Calculations on a Ge atom (bonded to 3 Ge at 2.48 to 2.50 Å; 0.0 Å from the defect's centre; 0.5 Å into the Ge from the interface) at a Ge dangling bond (backed by three Ge) (charge -1; 0.5 Å into the Ge from the interface) in a stack of GeO2 on Ge(111) with HSE06 (remark: one small model of the interface) yield an intrinsic-atomic-orbital (IAO) charge of Ge (ground state) of -0.07 e.